DFT results

DFT-LDA predicts that a freestanding sheet of rhombohedral NiClI (space group R3m) (2-layer stack) has a maximum atom-resolved spin moment of 0.000 μ_B.
SevenNet-l3i5+D3(BJ) (machine-learned potential) gives Ge substituting for Si in Cu2HgSiSe4 (space group I-4) (1 in 4) a substitution energy of 0.33 eV.
PET-OMat-S (machine-learned potential) gives the (0 1 0) surface of monoclinic PtNiGeSi (space group P21/m) (7.2 Å thin film) a surface energy σ of 1.29 J m⁻².
rev-vdW-DF2 gives a neutral Al-on-Ga antisite defect in rhombohedral ordered In0.5Ga0.5AlO3 (space group R3) (40-site supercell) a calculated largest eigenvalue gap in the neighborhood of the Fermi level of 3.225 eV and a calculated energy gap between occupied and unoccupied states of 3.225 eV.
DFT (r2SCAN) predicts that substitutional N on the C site (site 2 of 3) in orthorhombic HfTaNbC3 (space group Imm2) (x_N = 16.7%) has a DOS within ~0.4 eV of EF of 0.252 states/eV per atom.
DFT (PBE) predicts that monoclinic CoNi2B3 (space group C2/m) has a DOS within ~0.4 eV of EF of 0.386 states/eV per atom.
DFT-LDA predicts that monoclinic BAl3P4 (space group Cc) has a formation enthalpy of -0.42 eV per atom.
DFT (PBEsol) predicts that a freestanding sheet of thallium(I) oxide has an electron affinity of 4.08 eV.
vdW-DF-cx gives the (111) surface of LiGa3 (space group Pm-3m) (9.3 Å film) a workfunction of 3.90 eV.
HSEsol predicts that a freestanding sheet of monoclinic HfSnS4 (space group P2/m) (2-layer stack) has a calculated energy gap of 1.02 eV.
DFT (PBEsol) gives orthorhombic Pd2PtAu2Ag (space group Amm2) a DOS within ~0.4 eV of EF of 0.597 states/eV per atom and an E_mix (ref. Pt3Au2Ag and Pd3Au2Ag, both Amm2) of -0.030 meV per atom.
DFT (PBEsol) gives orthorhombic Sc4AlGaN6 (space group Cmmm) a mean separation ⟨d⟩ between aluminum and its 6 closest neighbors of 2.157 angstrom.
r2SCAN+rVV10 gives the (10-10) surface of hexagonal close-packed iridium (9.5 Å thin film) (remark: doubtful: it includes the strain energy of another functional's geometry) a surface energy σ of 2.78 J m⁻².
HSE06@PBE gives a freestanding sheet of monoclinic ordered W0.5Mo0.5S1.25Se0.75 (space group Cm) (1 layer thick) (remark: doubtful) an electron affinity of 3.43 eV.
vdW-DF-cx predicts that substitutional Sb on the Bi site in hexagonal BiPd (space group P63/mmc) (x_Sb = 25%) has a DOS within ~0.4 eV of EF of 0.472 states/eV per atom.
DFT (r2SCAN) gives the (110) surface of anatase IrO2 (space group I41/amd) (6.8 Å film) a workfunction of 5.81 eV.